Task: estimate the PBEsol+SOC result for Al2 Mn1 V1 (P4/mmm, tetragonal) (+1.5% biaxial strain in the (001) plane).
Answer: mean density of states in a window of roughly ±0.2 eV centred on EF 0.680 states/eV per atom, maximum local spin moment 2.168 μ_B and highest atom-resolved orbital moment mL in absolute value 0.027 μ_B

Q: What does r2SCAN-L give for Fe1 Nb1 Ta1 (Fmmm, orthorhombic) (remark: doubtful: it includes the strain energy of another functional's geometry)?
A: The formation energy from the elements is -0.04 eV per atom.

Task: estimate the SevenNet-l3i5 (machine-learned potential) result for Co10 Mo1 Ti1 (R-3, rhombohedral).
Answer: lowest zone-center optical phonon frequency (negative if imaginary) 71.08 cm-1

Task: estimate the DFT-PBEsol result for Tl2CrFCl3 (Immm) (remark: doubtful: it relaxed to a cell whose proportions differ from the given one's by over 8%).
Answer: net magnetic moment μ 0.57 μ_B/atom